We ran GGA-PBEsol on a neutral Se vacancy (next to 1 Hg and 3 Zn) in Hg2Zn3S2Se3 [Cm] (30-atom cell) and found that its mean outward shift of the defect site's first shell of neighbours is -0.120 Å and its largest shift of a host atom is 1.583 Å.
When monoclinic Li$_4$Cl$_3$Br [C2/m] is calculated with GGA-PBE, the theoretical smallest direct gap is 5.633 eV.
We ran MEAM (force field) on rhombohedral PtFe(10-10) [R-3m] (6.3 Å film) and found that its surface energy is 2.52 J/m2.
When Zr3GeO8 [I-42m] is calculated with PBE0@PBE, the theoretical widest gap near the Fermi level is 6.782 eV and the theoretical gap between filled and empty levels is 6.782 eV.